glassy In₂O₃-GeO₂-WO₃ (molar ratio 37:35.6:27.4) by r2SCAN with HSE06's shift (remark: a learned potential made the glass) -> calculated Tauc band gap 3.59 eV, real part of the refractive index at 633 nm 1.981
glassy Si₀.₄C₀.₃₅H₀.₂₅ (ρ = 2.085 g/cm³) by r2SCAN meta-GGA (remark: a learned potential made the glass) -> zero-frequency dielectric constant 8.00
glassy ZnO-Ga₂O₃ (molar ratio 73.4:26.6) by r2SCAN+rVV10 (remark: a learned potential made the glass) -> density 5.330 g/cm^3, E 91.9 GPa, average number of nearest neighbors per cation 4.32, mean bond distance 1.943 Å, formation energy -1.76 eV atom⁻¹
glassy Ta₂O₅-TiO₂-Nb₂O₅ (molar ratio 38.5:46.2:15.4) by r2SCAN meta-GGA (remark: a learned potential made the glass) -> zero-frequency dielectric constant 20.7
glassy La₂O₃-BaO-HfO₂ (molar ratio 53.8:30.8:15.4) by r2SCAN with HSE06's shift (remark: a learned potential made the glass) -> calculated Tauc band gap 4.70 eV, real part of the refractive index at 633 nm 2.039
amorphous As9Ge6Se72S13 by r2SCAN with HSE06's shift (remark: a learned potential made the glass) -> real part of the refractive index at 1550 nm 2.549
amorphous La50Hf40Pb10 oxide by r2SCAN+rVV10 (remark: a learned potential made the glass) -> density 7.670 g/cm^3, E 92.3 GPa, average number of nearest neighbors per cation 6.28, mean bond distance 2.326 Å, formation energy -3.55 eV atom⁻¹
glassy Te₅₀S₃₅P₁₀As₅ by r2SCAN+rVV10 (remark: a learned potential made the glass) -> density 4.366 g/cm^3, E 17.5 GPa, average coordination number Z 2.27, mean bond distance 2.488 Å, formation energy 0.0202 eV atom⁻¹
glassy Si₀.₈₅B₀.₁₅O₁.₀₆N₀.₅₇ by r2SCAN+rVV10 (remark: a learned potential made the glass) -> density 2.539 g/cm^3, E 123 GPa, average number of nearest neighbors per cation 3.85, mean bond distance 1.642 Å, formation energy -2.16 eV atom⁻¹
glassy ZnO-GeO₂-SnO₂ (molar ratio 64:30:6) by r2SCAN meta-GGA (remark: a learned potential made the glass) -> zero-frequency dielectric constant 12.9
glassy S₃₂Te₃₂Ge₁₈Se₁₈ by r2SCAN+rVV10 (remark: a learned potential made the glass) -> density 4.186 g/cm^3, E 17.0 GPa, average coordination number Z 2.43, mean bond distance 2.425 Å, formation energy -0.0903 eV atom⁻¹
glassy Al₂O₃-SiO₂-Sc₂O₃ (molar ratio 34.8:51.9:13.3) by r2SCAN meta-GGA (remark: a learned potential made the glass) -> formation energy -3.137 eV atom⁻¹
glassy B₀.₆₄Si₀.₁₉Al₀.₁₇O₁.₄₈N₀.₀₈ by r2SCAN+rVV10 (remark: a learned potential made the glass) -> density 2.090 g/cm^3, E 40.9 GPa, average number of nearest neighbors per cation 3.38, mean bond distance 1.509 Å, formation energy -2.60 eV atom⁻¹
a-Ta₅₆Ni₂₆Hf₁₈ by r2SCAN meta-GGA (remark: a learned potential made the glass) -> density 14.53 g/cm^3, average coordination number Z 12.5, mean bond distance 2.901 Å, formation energy -0.0305 eV atom⁻¹
glassy Si₀.₆₃Mg₀.₃₇O₁.₀₅N₀.₃₉ by r2SCAN with HSE06's shift (remark: a learned potential made the glass) -> calculated Tauc band gap 5.41 eV, real part of the refractive index at 633 nm 1.713
glassy SiO₂-doped ZrO₂ (17 mol% SiO₂) by r2SCAN with HSE06's shift (remark: a learned potential made the glass) -> calculated Tauc band gap 5.27 eV, real part of the refractive index at 633 nm 2.086
amorphous Si60N40 at 2.467 g/cm³ by r2SCAN+rVV10 (remark: a learned potential made the glass) -> E 159 GPa, average coordination number Z 3.52, mean bond distance 1.966 Å, formation energy -0.588 eV atom⁻¹, scalar pressure -5.5 GPa
glassy SiO₂-K₂O-B₂O₃ (molar ratio 66.7:19.3:14) by r2SCAN meta-GGA (remark: a learned potential made the glass) -> zero-frequency dielectric constant 5.53
amorphous Si80Ca15Al5 oxynitride with 72% N by r2SCAN with HSE06's shift (remark: a learned potential made the glass) -> calculated Tauc band gap 4.77 eV, real part of the refractive index at 633 nm 1.918
a-Co₆₃Zr₁₄Y₁₂Fe₁₁ by r2SCAN meta-GGA (remark: a learned potential made the glass) -> density 7.480 g/cm^3, mean bond distance 2.739 Å, formation energy -0.00934 eV atom⁻¹
glassy Si₀.₆₂Al₀.₃Y₀.₀₈O₀.₈₁N₀.₆₆ by r2SCAN+rVV10 (remark: a learned potential made the glass) -> density 3.090 g/cm^3, E 158 GPa, average number of nearest neighbors per cation 4.22, mean bond distance 1.811 Å, formation energy -2.18 eV atom⁻¹
glassy Si₀.₉₄La₀.₀₆O₁.₀₉N₀.₅₉ by r2SCAN with HSE06's shift (remark: a learned potential made the glass) -> real part of the refractive index at 633 nm 1.690
glassy Ag₁₀Se₅₀Te₄₀ by r2SCAN+rVV10 (remark: a learned potential made the glass) -> density 5.601 g/cm^3, E 22.3 GPa, average coordination number Z 2.71, mean bond distance 2.664 Å, formation energy 0.0777 eV atom⁻¹
glassy Si₃₉Te₃₃Se₂₈ by r2SCAN meta-GGA (remark: a learned potential made the glass) -> zero-frequency dielectric constant 8.42
glassy Hf₀.₅₆Al₀.₂₄Si₀.₂O₀.₇₅N₀.₇₅ by r2SCAN meta-GGA (remark: a learned potential made the glass) -> zero-frequency dielectric constant 16.5
amorphous Zn53Si30W17 oxide by r2SCAN meta-GGA (remark: a learned potential made the glass) -> zero-frequency dielectric constant 8.43
amorphous B45N45H10 at 2.559 g/cm³ by r2SCAN meta-GGA (remark: a learned potential made the glass) -> zero-frequency dielectric constant 7.28
glassy S₃₈Te₃₀Ge₂₀Ga₁₂ by r2SCAN+rVV10 (remark: a learned potential made the glass) -> density 4.176 g/cm^3, E 25.0 GPa, average coordination number Z 2.78, mean bond distance 2.426 Å, formation energy -0.255 eV atom⁻¹
glassy SiO₂-B₂O₃-P₂O₅ (molar ratio 70.1:23.4:6.5) by r2SCAN meta-GGA (remark: a learned potential made the glass) -> zero-frequency dielectric constant 3.71
amorphous Ge33Si17Te50 by r2SCAN meta-GGA (remark: a learned potential made the glass) -> zero-frequency dielectric constant 18.1
amorphous Si94Ca6 oxynitride with 94% N by r2SCAN meta-GGA (remark: a learned potential made the glass) -> zero-frequency dielectric constant 8.80
glassy As₄₈Te₃₂Ge₂₀ by r2SCAN+rVV10 (remark: a learned potential made the glass) -> density 5.141 g/cm^3, E 27.2 GPa, average coordination number Z 2.90, mean bond distance 2.559 Å, formation energy 0.0874 eV atom⁻¹